Mg2Zn2Se3Te [No. 8]; HSE06; theoretical smallest direct gap 2.427 eV
MgBe3S2Te2 [Amm2]; PBEsol; theoretical smallest direct gap 0.762 eV